Simulation summary

We ran optB88-vdW on monoclinic antimony telluride iodide (P2_1/c, No. 14) (remark: doubtful) and found that its mh* (harmonic average over directions) is 0.584 mₑ. We ran optB88-vdW on hexagonal NbSnS4 (P-6m2, No. 187) and found that its formation energy is -0.7 eV atom⁻¹.